According to collision-limit rate theory on ωB97M-V//ωB97X-D3(BJ), the gas-phase formation of TiH4 and HF from TiH3F and H2 by protonolysis (remark: this method missed its lab check on rates; no saddle was found, and the real rate may be far lower) has a common logarithm of an upper bound on the high-pressure-limit reaction probability per collision at 100 °C of -32.4, a common logarithm of an upper bound on the high-pressure-limit reaction probability per collision at 200 °C of -25.6, a common logarithm of an upper bound on the high-pressure-limit reaction probability per collision at 300 °C of -21.1 and a common logarithm of an upper bound on the high-pressure-limit reaction probability per collision at 400 °C of -18.0.
At the binary-encounter-Bethe (BEB) theory on G0W0 levels//ωB97X-D3(BJ) level, gaseous As(NH2)(OtBu)2 (name: aminobis(tert-butoxy)arsine) (remark: not checked against measurements) shows a total electron impact ionisation cross-section at 70 eV of 33.6 Å², a total electron impact ionisation cross-section at 100 eV of 32.8 Å², a total electron impact ionisation cross-section at 200 eV of 26.1 Å², a total electron impact ionisation cross-section at 500 eV of 15.3 Å² and a total electron impact ionisation cross-section at 1000 eV of 9.30 Å².
At the r2SCAN ΔSCF on r2SCAN+rVV10 geometries level, an N atom (in C4H12N2Si; bonded to 2 C and Si; N-C 1.45 Å, N-Si 1.71 Å) of the adsorbed product of the step N-SiH(NMe2)2* + H → N-SiH(NMe2)(NMeCH2)* + H2 (earlier: SiH(NMe2)3 binds at N-H and loses NMe2 as HNMe2) on β-Si3N4(0001) with 6.0 NH2 and 6.0 NH per nm² (coverage 0.67 per nm²) (remark: its lab check passed, but had no case like this; the product may have lower forms) shows a N 1s core-level binding energy (CLBE, from the surface's pre-adsorption vacuum level, aligned to one measured peak) of 402.68 eV, a N 1s binding energy shift relative to the substrate peak of 2.26 eV, a N 1s core-level shift excluding final-state screening, relative to the same line of the substrate of 1.43 eV and a final-state relaxation term in BE(N 1s) − BE(substrate N 1s) of 0.83 eV.
At the transition-state theory on RPBE//r2SCAN+rVV10 level, the etch step Br2(g) → Br (on a further Br) + Br (on the site's neighbour Br and a further Br), with none of the surface's bonds parted (the first reaction of Br2 near the Ge-Ge back bond of (*Ge)3GeBr) on Br-covered Ge(111) with one adatom bound to each topmost Ge (1.25 nm² slab model) (remark: r2SCAN+rVV10 missed its lab check on barriers; a lower path may exist; another bond may react more easily) shows a log10(r/s⁻¹) for barrier crossing per vacant site from the gas at 1 Torr and 25 °C of -39.5, a log10(r/s⁻¹) for barrier crossing per vacant site from the gas at 1 Torr and 250 °C of -21.7 and a log10(r/s⁻¹) for barrier crossing per vacant site from the gas at 1 Torr and 600 °C of -12.1.
According to RPBE//rev-vdW-DF2, the elementary step CH3CH2OH* → CH3CH2O* + H* on CH2CHCH2-covered Rh(111) with 3.0 preadsorbed CH2CHCH2 per nm² (lateral cell area: 1.01 nm²) has a reverse reaction barrier with respect to separately adsorbed products of 0.70 eV.
According to r2SCAN, an O atom (bonded to 2 In and 2 Zn; 3.57 Å from the defect) at interstitial H (charge -1; as H on metal; nearest metals Zn at 1.6 Å, Zn at 2.4 Å, In at 2.7 Å, In at 3.3 Å and In at 3.4 Å) in In-Zn-O in the amorphous phase (In:Zn at. ratio 2:1) (remark: such values missed their lab check; a learned potential made the glass; usually not the lowest form at this charge) has a C_Q(¹⁷O) of -1.67 MHz and an EFG asymmetry parameter η of 0.51.
According to HSE06-D3(BJ)//r2SCAN+rVV10, the etch step CH2F2(g) → CH2F (on 1 As) + F (on 1 Ga) (CH2F2 breaking its C-F bond) on bare GaAs(110) slab (1.35 nm² slab model) (remark: not checked against measurements) has a reaction barrier measured from the adsorbed initial state of 1.03 eV, an E_TS (relative to separated reactants) of 0.71 eV, a reverse activation energy of 1.60 eV and an E_a,overall (largest value of later-state energy minus earlier-state energy) of 1.03 eV.
At the r2SCAN ΔSCF on r2SCAN+rVV10 geometries level, an N atom (in C8H21N2Si; bonded to 2 C and Si, and to W of the surface) of reacted SiH2(NEt2)2 (split into C8H21N2Si (on W) and H (on W)) on pristine tungsten (110) substrate (surface coverage 0.67 nm⁻²) (remark: its lab check passed, but had no case like this; other products may be lower) shows a N 1s binding energy (referenced to the Fermi level, calibrated to one measured line) of 399.00 eV.
At the HSE06 on r2SCAN geometries level, a Zn atom (bonded to 4 O; 2.75 Å from the defect) at an O vacancy (charge +2; the missing O was bonded to 1 Ga and 3 Zn; nearest metals Ga at 2.0 Å, Zn at 2.1 Å, Zn at 2.7 Å, Zn at 2.8 Å and Ga at 3.4 Å) in amorphous oxide with a metal composition of In:Ga:Zn = 1:3:6 (remark: such values missed their lab check; a learned potential made the glass) shows a ⁶⁷Zn quadrupole coupling C_Q (eQV_zz/h) of 41.6 MHz.
According to B3LYP-D4/C-PCM, the third transition state in the aqueous cleavage of the W-O bond of WO2(OH)-OWO2OH (a cluster model of WO3) by acetic acid (3 further explicit waters, etchant at 1 mol/L, a path on which the metal first binds the new group; at this point: W-O breaks) has a W–O(leaving group) distance of 3.231 Å and an imaginary-mode frequency ν_i (magnitude) of 53 cm^-1.
According to LC-ωPBE, a C dangling bond (backed by three Si, a C adatom over a second-layer C) near the interface of SiO2 on the polar faces of 4H-SiC (0.5 Å into the amorphous SiO2 from interface 1, the Si face, (0001), of 4H-SiC against SiO2, total charge 0, reaction: C• + HF → C-F + H) (remark: one path at one site in one model; a route with other bond changes is lower; the released atom ends up bonded, not free; an end point may not be fully relaxed; the climb out of an intermediate well exceeds this barrier; more than one step, with one saddle converged; not checked against measurements) has a reverse activation energy of 2.38 eV.
According to PBEsol, the antipolar Pbca polymorph of HfO2 containing 3.12% scandium in its cation sublattice and 1.56% hydrogen in its anion sublattice (fully relaxed Hf31ScO63H supercell, one special quasi-random structure) (remark: not checked against measurements) has an energy referenced to the polar Pca21 structure of -15.3 meV per formula unit.
According to RPBE, a 4-atom Sn cluster on Ru(0001) covered by a full monolayer of H in fcc hollow sites (lowest-energy isomer identified, without surface reaction) (remark: the same calculation in r2SCAN+rVV10 missed its lab check) has an E_b/n relative to isolated gas-phase atoms (positive = bound) of 2.80 eV and an E_frag (2 + 2 atoms, fragments adsorbed) of -0.02 eV.
At the DD-PBE0 on HSE06 geometries level, Ge on C's site next to N on C's site in C (Fd-3m) (charge 0, spin 1/2, about Cs symmetry, nucleus: Ge with 1 N at 1.73 Å and 3 C at 1.77 to 1.79 Å, part of the defect, 2.69 Å from the atom with the most spin) shows a ⁷³Ge quadrupolar coupling constant of -51.9 MHz and a net unpaired spin inside the atomic Voronoi polyhedron of 0.002 electrons.
According to r2SCAN on HSE06 geometries, a substitutional Nb impurity at the Hf site complexed with a substitutional Ba impurity at the Hf site (NbHf–BaHf) in monoclinic HfO2 (#14) (q = 0, S = 1/2, approximately C1 symmetry) (remark: this charge is never the stable one) has a N↑ − N↓ summed over all Ba atoms of 0.02 electrons, a N↑ − N↓ summed over all Hf atoms of -0.03 electrons, a N↑ − N↓ summed over all Nb atoms of 0.00 electrons and a N↑ − N↓ summed over all O atoms of 1.00 electrons.
According to r2SCAN ΔSCF on HSE06 geometries, a Si atom (bonded to 4 O at 1.59 to 1.67 Å; 2.3 Å from the defect's centre; 0.9 Å into the amorphous SiO2 from the interface) at interstitial H (charge +1; 1.7 Å into the amorphous SiO2 from the interface) in a stack of HfO2 (monoclinic, (001) orientation) on SiO2 (amorphous) (remark: atoms' shifts narrowly missed their lab check; one small model of the interface; the frozen core made Si's shifts 12% too large in test molecules) has a Si 2p binding energy shift with respect to the same atom without the defect of 1.15 eV.